Computed values

1. MgZnGe2O6 [C2/c]: PBE average volume per atom 11.6 A^3/atom
2. vacancy-ordered double perovskite Rb2TeBr6 [Fm-3m]: PBE+D3(BJ) (remark: doubtful: it includes the strain energy of another functional's geometry) ΔHf -1.29 eV/atom